First-principles data

Compound; Case; Functional; Remark; Result
reaction Ni(CH2CHCH2)(Cp)* → Ni(cyclo[CCHCHCHCH])(CH2CHCH2)* + H* on Al/Ni-terminated NiAl(110) precovered with 2.1 CH2CHCH2 per nm²; 0.94 nm² of surface per periodic cell; harmonic transition-state theory on RPBE//rev-vdW-DF2; "may be too fast, as any rise to the separated fragments isn't counted; the reactant is unbound in this method, so this means little"; "log10 of the forward rate constant in s⁻¹ (200 °C) -1.2; log10 of the forward rate constant in s⁻¹ (300 °C) 1.2; log10 of the forward rate constant in s⁻¹ (400 °C) 3.0"
SiHCl2(ads) → SiHCl(ads) + Cl(ads) on the Ni(111) surface; -; harmonic transition-state theory on optB88-vdW//rev-vdW-DF2; the same calculation in rev-vdW-DF2 missed its lab check on barriers; "log10 of the forward rate constant in s⁻¹ (200 °C) 11.9; log10 of the forward rate constant in s⁻¹ (300 °C) 12.0; log10 of the forward rate constant in s⁻¹ (400 °C) 12.0; log10 of the backward rate constant in s⁻¹ (300 °C, per site at unit coverages) 7.7"